Calculated properties

CeZr2MoO8 in Cmmm by r²SCAN+U → computed bandgap energy 1.20 eV